DFT (r2SCAN) predicts that a (10-10)-oriented Sc4Zr2Tc3Al3 surface (P-3m1, No. 164) has a workfunction of 3.57 eV. DFT (r2SCAN) gives the (101) surface of TaIrAl (Cmcm) a workfunction of 4.65 eV. DFT (r2SCAN) predicts that a (113)-oriented Pd6ZnBi surface (P4/mmm, No. 123) has a workfunction of 4.61 eV. DFT (r2SCAN) gives a (130)-oriented Mg2AgB3 surface (Cmcm, No. 63) a workfunction of 4.26 eV. DFT (r2SCAN) gives a (11-26)-oriented Ti3N surface (R-3c, No. 167) a workfunction of 3.32 eV. DFT (r2SCAN) gives a (013)-oriented Tb3Au5Zn6 surface (Immm, No. 71) a workfunction of 3.40 eV. DFT (r2SCAN) gives a (110)-oriented Ir3Ge7 surface (Im-3m, No. 229) a workfunction of 4.46 eV. DFT (r2SCAN) gives a (11-20)-oriented Mo3C2 surface (R-3c, No. 167) a workfunction of 3.64 eV.